Computed values

At the PBEsol level, the Zr4PdCd (103) surface (P4/mmm) shows a surface energy of 1.61 J/m².
According to r2SCAN+rVV10, the (001) surface of AgCu2GeTe4 (I-42m) has a surface energy of 0.55 J/m².
According to r2SCAN, the (11$\bar{2}$0) surface of IrMg$_{3}$O$_{6}$ (R$\bar{3}$) has a surface energy of 1.24 J/m².
At the r2SCAN level, the (10$\bar{1}$) surface of BaGa$_{2}$Mg$_{2}$N$_{4}$ (Cm) shows a surface energy of 1.30 J/m².
According to r2SCAN, the (001) surface of Nb4Ru (C2/m) has a surface energy of 2.60 J/m².
According to r2SCAN+rVV10, the (100) surface of As$_{4}$GeSr$_{4}$ (P$\bar{4}$3n) (remark: may be polar) has a surface energy of 0.65 J/m².
According to r2SCAN+rVV10, the (0001) surface of AgCu$_{2}$Y$_{6}$ (P$\bar{6}$2m) has a surface energy of 1.28 J/m².
According to r2SCAN, the (010) surface of CaGeLa$_{2}$O$_{6}$ (P2$_{1}$/c) has a surface energy of 1.00 J/m².